{"formula": "cubic Y2O3", "sg": "Ia-3", "case": "Sc on Y's site, in its lowest form at each charge", "xc": "HSE06 hybrid DFT", "remark": "not checked against measurements", "transition level above valence band (0/-1) [eV]": 5.44, "pressure coefficient of the transition level's height above the valence band (0/-1) [meV/GPa]": 21, "pressure coefficient of the transition level's depth below the conduction band (0/-1) [meV/GPa]": 8}
{"formula": "α-quartz silica", "sg": "P3221, No. 154", "case": "substitutional carbon impurity at the oxygen site next to a substitutional fluorine impurity at the oxygen site, M_tot = 0 μ_B at q = +3, M_tot = 1 μ_B at q = +2", "xc": "DD-r2SCAN", "remark": "one charge is never the lowest (negative U); the pair isn't bound at some charges; an unsure charge correction", "transition level above valence band (+3/+2) [eV]": 2.68, "transition level below conduction band (+3/+2) [eV]": 7.91}
{"formula": "substitutional defect (OH2)_S in an unsupported 2H-MoS2 monolayer", "xc": "HSE06 hybrid DFT", "remark": "the same atoms are lower as another defect; such values missed their lab check", "transition level above valence band (+2/+1) [eV]": 0.41, "transition level below conduction band (+2/+1) [eV]": 1.82, "transition level relative to the vacuum level (+2/+1) [eV]": -5.97, "transition level above valence band (+1/0) [eV]": 0.73, "transition level below conduction band (+1/0) [eV]": 1.49, "transition level relative to the vacuum level (+1/0) [eV]": -5.65}
{"formula": "4H-silicon carbide", "sg": "P63mc, No. 186", "case": "substitutional magnesium impurity at the silicon site next to a substitutional titanium impurity at the silicon site, first defect on the hexagonal (h) and second on the cubic (k) Si site, net magnetic moment 3 μB when the charge is +1 and 2 μB when it is 0", "xc": "DD-r2SCAN", "remark": "the spin is unsure; the pair isn't bound at some charges", "transition level above valence band (+1/0) [eV]": 0.32, "transition level below conduction band (+1/0) [eV]": 3.19}
{"formula": "monoclinic ordered Ga0.125Al0.875N", "sg": "Cm, No. 8", "case": "palladium in an interstitial position, ordered alloy", "xc": "G0W0 from r2SCAN + r2SCAN relaxation energies", "remark": "a lower state may be missing; not converged with the cell's size; less sure for a partly filled d or f shell; the host's gap may be too narrow; not checked against measurements", "transition level above valence band (+1/0) [eV]": 2.13, "transition level above valence band (0/-1) [eV]": 5.09}
{"formula": "monoclinic Al7BN8", "sg": "Cm, No. 8", "case": "nickel in an interstitial position, ordered alloy", "xc": "G0W0 from r2SCAN + r2SCAN relaxation energies", "remark": "a lower state may be missing; less sure for a partly filled d or f shell; a charge may not be stable; the carriers may be the host's own; the host's gap may be too narrow; not converged with the cell's size; not checked against measurements", "transition level above valence band (-1/-2) [eV]": 5.15}
{"formula": "interstitial Ge atom in sp²-bonded a-BN", "case": "mean of per-cell minimum-energy sites", "xc": "DD-PBE0 on r2SCAN geometries", "remark": "not checked against measurements; the glass is a bond-switching model; the guest binds to a flaw of the glass in some cells", "transition level above valence band (+2/0) [eV]": 1.71}
{"formula": "cubic ordered Mg0.25Zn0.75Se", "sg": "P-43m, No. 215", "case": "substitutional gadolinium impurity at the magnesium site, ordered alloy", "xc": "r2SCAN with HSE06 band edges + a hydrogenic model with r2SCAN's band mass", "remark": "the host's gap may be too narrow; this method missed its lab check; 4f levels left out", "transition level above valence band (+1/0) [eV]": 2.61, "transition level below conduction band (+1/0) [eV]": 0.03}
{"formula": "β-silicon nitride", "sg": "P63/m, No. 176", "case": "substitutional titanium impurity at the silicon site next to a nitrogen vacancy, energetically preferred configuration in each charge state", "xc": "HSE06 hybrid DFT", "remark": "not checked against measurements", "transition level above valence band (+1/0) [eV]": 1.87, "pressure coefficient of the transition level's height above the valence band (+1/0) [meV/GPa]": 5, "pressure coefficient of the transition level's depth below the conduction band (+1/0) [meV/GPa]": 9}
{"formula": "hexagonal germanium dioxide", "case": "substitutional vanadium impurity at the germanium site", "xc": "HSE06 hybrid DFT", "remark": "less sure for a partly filled d or f shell; the host's gap may be too narrow; this method missed its lab check", "transition level above valence band (+1/0) [eV]": 3.30, "transition level below conduction band (+1/0) [eV]": 2.29, "transition level above valence band (0/-1) [eV]": 4.86, "transition level below conduction band (0/-1) [eV]": 0.72}
{"formula": "single Ti interstitial in amorphous SiOₓ, x = 1.5", "case": "mean of per-cell minimum-energy sites", "xc": "PBEsol on r2SCAN geometries", "remark": "not checked against measurements; the glass is a bond-switching model; inside a band", "transition level above valence band (+3/+2) [eV]": -0.97}
{"formula": "luzonite-type Ga0.75Al0.25As", "case": "substitutional phosphorus impurity at the aluminum site, ordered alloy", "xc": "HSE06 hybrid DFT", "remark": "a charge may not be stable", "transition level above valence band (+2/+1) [eV]": 0.83, "transition level below conduction band (+2/+1) [eV]": 0.84, "transition level above valence band (+1/0) [eV]": 1.00, "transition level below conduction band (+1/0) [eV]": 0.67}
{"formula": "cubic ordered Mg0.75Cd0.25Te", "sg": "P-43m, No. 215", "case": "substitutional gold impurity at the magnesium site, ordered alloy", "xc": "DD-RSH-CAM", "remark": "spin-orbit coupling matters here, and is left out; less sure for a partly filled d or f shell; a charge may not be stable; this method missed its lab check", "transition level above valence band (+3/+1) [eV]": 0.21, "transition level below conduction band (+3/+1) [eV]": 3.14}
{"formula": "wurtzite BeO", "sg": "P63mc", "case": "interstitial Pd", "xc": "DD-RSH-CAM", "remark": "a lower state may be missing; less sure for a partly filled d or f shell; the host's gap may be too wide; this method missed its lab check", "transition level above valence band (+1/0) [eV]": 5.59, "transition level below conduction band (+1/0) [eV]": 6.08, "transition level above valence band (0/-2) [eV]": 8.87, "transition level below conduction band (0/-2) [eV]": 2.80, "transition level above valence band (-2/-4) [eV]": 10.52, "transition level below conduction band (-2/-4) [eV]": 1.15}
{"formula": "zinc-blende ZnS", "sg": "F-43m", "case": "P on Zn's site", "xc": "G0W0 from r2SCAN + r2SCAN relaxation energies", "remark": "a charge may not be stable; the host's gap may be too narrow; not converged with the cell's size; not checked against measurements", "transition level above valence band (-1/-2) [eV]": 3.56}
{"formula": "rhombohedral lithium niobate", "sg": "R3c, No. 161", "case": "substitutional barium impurity at the niobium site", "xc": "r2SCAN with HSE06 band edges", "remark": "the host's gap is unsure; the carriers probably lie mostly on the host's atoms", "transition level above valence band (+3/+1) [eV]": 1.56, "transition level below conduction band (+3/+1) [eV]": 3.47, "transition level above valence band (+1/-1) [eV]": 1.82, "transition level below conduction band (+1/-1) [eV]": 3.21, "transition level above valence band (-1/-3) [eV]": 2.11, "transition level below conduction band (-1/-3) [eV]": 2.92}
{"formula": "h-boron nitride", "case": "hydrogen in an interstitial position, M_tot = 1 μ_B at q = 0, M_tot = 0 μ_B at q = -1", "xc": "DD-r2SCAN", "remark": "one charge is never the lowest (negative U)", "transition level above valence band (0/-1) [eV]": 3.09, "transition level below conduction band (0/-1) [eV]": 3.65}
{"formula": "monoclinic Al3YN4", "sg": "Cm, No. 8", "case": "substitutional niobium impurity at the yttrium site, ordered alloy", "xc": "r2SCAN with HSE06 band edges", "remark": "less sure for a partly filled d or f shell; the host's gap may be too narrow", "transition level above valence band (+2/+1) [eV]": 2.70, "transition level below conduction band (+2/+1) [eV]": 1.01, "transition level above valence band (+1/0) [eV]": 3.19, "transition level below conduction band (+1/0) [eV]": 0.52}
{"formula": "single Ni adatom on a free-standing 2H WSe2 monolayer with 2% in-plane biaxial compression", "xc": "dielectric-dependent range-separated hybrid r2SCAN", "remark": "such values missed their lab check", "transition level above valence band (+1/0) [eV]": 0.45, "transition level below conduction band (+1/0) [eV]": 2.21, "transition level relative to the vacuum level (+1/0) [eV]": -5.24}
{"formula": "Pt substitutional at the S site of freestanding single-layer 1T-SnS2", "xc": "r2SCAN+rVV10", "remark": "one charge is never the lowest in HSE06 (negative U); such values missed their lab check", "transition level above valence band (+2/+1) [eV]": 0.54, "transition level below conduction band (+2/+1) [eV]": 1.41, "transition level relative to the vacuum level (+2/+1) [eV]": -6.57, "transition level above valence band (+1/0) [eV]": 0.00, "transition level below conduction band (+1/0) [eV]": 1.95, "transition level relative to the vacuum level (+1/0) [eV]": -7.11}
{"formula": "monoclinic hafnium oxide", "case": "substitutional scandium impurity at the hafnium site next to hydrogen in an interstitial position, energetically preferred configuration in each charge state", "xc": "DD-r2SCAN", "remark": "the pair may not be bound; not checked against measurements", "transition level above valence band (0/-2) [eV]": 4.85, "pressure coefficient of the transition level's height above the valence band (0/-2) [meV/GPa]": 21, "pressure coefficient of the transition level's depth below the conduction band (0/-2) [meV/GPa]": -13}
{"formula": "cubic ordered In0.25Al0.75P", "sg": "P-43m, No. 215", "case": "substitutional palladium impurity at the aluminum site, ordered alloy", "xc": "G0W0 from r2SCAN + r2SCAN relaxation energies", "remark": "less sure for a partly filled d or f shell; a charge may not be stable; the host's gap may be too narrow; a doubtful quasiparticle; not converged with the cell's size; not checked against measurements", "transition level above valence band (+2/+1) [eV]": 0.05}
{"formula": "cubic dysprosium oxide", "case": "substitutional platinum impurity at the dysprosium site, Wyckoff 24d, CN = 6 (O), d_avg = 2.28 Å", "xc": "HSE06 hybrid DFT", "remark": "spin-orbit coupling matters here, and is left out; less sure for a partly filled d or f shell; the host's gap may be too narrow", "transition level above valence band (+2/+1) [eV]": 0.98, "transition level below conduction band (+2/+1) [eV]": 4.48, "transition level above valence band (+1/-1) [eV]": 2.64, "transition level below conduction band (+1/-1) [eV]": 2.83, "transition level above valence band (-1/-3) [eV]": 3.90, "transition level below conduction band (-1/-3) [eV]": 1.56}
{"formula": "HfSiO4", "sg": "I41/amd", "case": "Er on Si's site", "xc": "r2SCAN with HSE06 band edges", "remark": "the carriers may be the host's own; a charge may not be stable; the host's gap may be too narrow; the carriers probably lie mostly on the host's atoms; this method missed its lab check; 4f levels left out", "transition level above valence band (+3/+2) [eV]": 0.39, "transition level below conduction band (+3/+2) [eV]": 6.86}
{"formula": "tetragonal zirconium silicate (ZrSiO4)", "sg": "I41/amd, No. 141", "case": "nickel in an interstitial position", "xc": "DD-RSH-CAM", "remark": "a lower state may be missing; less sure for a partly filled d or f shell; this method missed its lab check", "transition level above valence band (-1/-2) [eV]": 7.55, "transition level below conduction band (-1/-2) [eV]": 0.45}
{"formula": "rhombohedral indium gallium zinc oxide (ZnInGaO4)", "sg": "R3m, No. 160", "case": "substitutional chromium impurity at the zinc site", "xc": "DD-RSH-CAM", "remark": "less sure for a partly filled d or f shell; a charge may not be stable; the carriers may be the host's own; the host's gap may be too wide; this method missed its lab check", "transition level above valence band (+4/+3) [eV]": 0.10}
{"formula": "cubic indium oxide", "case": "substitutional molybdenum impurity at the indium site next to an indium vacancy, on In bonded to 6 O at 2.19 Å on average and In bonded to 6 O at 2.19 Å on average, magnetization 1 μB per cell at charge +3 and 0 μB per cell at charge +2", "xc": "HISS", "remark": "one charge is never the lowest (negative U); this method missed its lab check", "transition level above valence band (+3/+2) [eV]": 1.92, "transition level below conduction band (+3/+2) [eV]": 1.63}
{"formula": "adsorbed Ni atom (Ni_ad) on free-standing monolayer 1T-SnSe2", "xc": "r2SCAN+rVV10", "remark": "at one charge the adatom has sunk in, nearly as a split interstitial; such values missed their lab check", "transition level above valence band (+2/+1) [eV]": -0.57, "transition level below conduction band (+2/+1) [eV]": 1.67, "transition level relative to the vacuum level (+2/+1) [eV]": -6.91}
{"formula": "α-alumina", "case": "substitutional indium impurity at the aluminum site, M_tot = 0 μ_B at q = 0, M_tot = 1 μ_B at q = -1", "xc": "DD-r2SCAN", "remark": "one charge is never the lowest (negative U)", "transition level above valence band (0/-1) [eV]": 8.71, "transition level below conduction band (0/-1) [eV]": 1.44}
{"formula": "MgAl2O4 spinel", "sg": "Fd-3m", "case": "vanadium (V, which isn't a vacancy) on Mg's site", "xc": "HSE06 hybrid DFT", "remark": "less sure for a partly filled d or f shell; a charge may not be stable; the host's gap may be too narrow; this method missed its lab check", "transition level above valence band (0/-1) [eV]": 7.18, "transition level below conduction band (0/-1) [eV]": 0.00}
{"formula": "zinc-blende gallium arsenide", "sg": "F-43m, No. 216", "case": "substitutional oxygen impurity at the arsenic site next to an arsenic vacancy, overall spin moment 1 μB when the defect charge is -1, 0 μB when it is -2, metastable arrangement when it is -1", "xc": "HSE06 hybrid DFT", "remark": "one charge is never the lowest (negative U); the same atoms are lower as another defect", "transition level above valence band (-1/-2) [eV]": 1.06, "transition level below conduction band (-1/-2) [eV]": 0.29}
{"formula": "monoclinic zirconia", "case": "substitutional carbon impurity at the oxygen site next to a substitutional scandium impurity at the zirconium site, energetically preferred configuration in each charge state", "xc": "DD-r2SCAN", "remark": "the pair may not be bound; its two charges lie on unlike sites or axes; not checked against measurements", "transition level above valence band (+1/-3) [eV]": 3.76, "pressure coefficient of the transition level's height above the valence band (+1/-3) [meV/GPa]": 15, "pressure coefficient of the transition level's depth below the conduction band (+1/-3) [meV/GPa]": -13}